Simulation summary

Calculations on Li4S6SiSn (P1) with r²SCAN yield a strong-absorption onset (α = 10 μm⁻¹) of 3.251 eV, a reflectance (589 nm) of 15.71 %, an optical constant n at 589 nm of 2.313, an imaginary part of the refractive index at 589 nm of 0.000, an optical constant n at 193 nm of 2.352 and an imaginary part of the refractive index at 193 nm of 1.177. With LDA, we obtain for AsB4BiSb2 (Amm2) a strong-absorption onset (α = 10 μm⁻¹) of 2.525 eV, a reflectance (589 nm) of 36.97 %, an optical constant n at 589 nm of 4.100, an imaginary part of the refractive index at 589 nm of 0.091, an optical constant n at 193 nm of 1.433 and an imaginary part of the refractive index at 193 nm of 3.209.